{"compound": "Ir2CuAl4", "space_group": "R-3m", "method": "SevenNet-0 (machine-learned potential)", "mean atomic volume [Å³ per atom]": 15.2}